DFT results

Formula & Symmetry & Case & Method & Calculated electronic band gap [eV] \\
\hline
In$_{8}$IrLa$_{2}$ & P4/mmm & -1% uniaxial strain along [110] & DFT-r2SCAN & 0.00 \\
In$_{4}$GaAs$_{4}$Bi & R3m & - & HSEsol & 0.00 \\